According to DFT-r2SCAN, cubic Ge5Sn12 in Fd-3m (NSP calculation) has a D_calc of 4.85 g/cc and an atomization energy per atom of 3.37 eV per atom.